Calculated properties

We ran HSE12s on Ta3S2 in I4/mmm and found that its DOS near E$_{F}$ (about ±0.2 eV) is 0.370 states/eV per atom.

We ran MS0 on cubic MgSnF$_{6}$ (magnesium tin fluoride) in No. 225 and found that its formation enthalpy is -2.94 eV/atom.